Compound; Space group; Theory; Remark; Energy of formation [eV per atom]
Ni3Au2AgSn2; Amm2; r2SCAN meta-GGA; -; 0.07
Y4CGa2; I4/mmm, No. 139; mBEEF; -; -0.56
RbPbP; P6_3mc, No. 186; DFT-LDA; doubtful: it includes the strain energy of another functional's geometry; -0.29
Ir4Sb4TeS3; R3, No. 146; DFT (PBEsol); -; -0.47
CdIn2GeSb4; I-42m, No. 121; MACE-MPA-0 (machine-learned potential); -; -0.04
LaH2I; R-3m, No. 166; PET-OMAD-S+D3(BJ) (machine-learned potential); -; -0.98
TiWV2C4; C2/m, No. 12; r2SCAN meta-GGA; -; -0.56
Na2GaI3; C2/c, No. 15; HSE06 hybrid DFT; -; -1.11
ZnGa2GeO6; P-6m2, No. 187; DFT-LDA; -; -1.75
Au2AgCu2Ga2; C2/m, No. 12; HSE06 hybrid DFT; doubtful: it includes the strain energy of another functional's geometry; -0.11
InNbCN; P-6m2, No. 187; vdW-DF3-opt2; -; 0.07
Cr3Hf2Ta3C8; P2/m; vdW-DF2; doubtful: it includes the strain energy of another functional's geometry; -0.34
ZrSe2; R-3m, No. 166; RPA@r2SCAN; -; -1.49
Zr5N4; I4/m, No. 87; MACE-MPA-0 (machine-learned potential); -; -1.60
LaTiFe2Ge2; P-3m1; RPA@r2SCAN; -; -0.57
Sc2FeAl4Ga2; I4/mmm; SevenNet-l3i5 (machine-learned potential); -; -0.50